With transition-state theory on rev-vdW-DF2//r2SCAN+rVV10 (no better than guessing on published processes), we obtain for the initial uptake of (tert-butylimido)tris(dimethylamido)tantalum after the inhibitor aniline (100 Pa; a layer with a one-molecule gap in each cell wherever it stays) on bare tungsten(110) versus amorphous SiO₂, OH coverage 4.1 nm⁻² (precursor pressure at the surface 10 Pa) (remark: this method missed its lab check on sticking probabilities; first steps on ideal surfaces, not a film's selectivity; one patch of a glass that a learned potential made; the slab has a lower form; this approach missed its lab check on selectivity; uptake on W(110) may be too high) a log10 of the uptake selectivity for W(110) over SiO₂ (ratio of rates) at 150 °C of 0.0.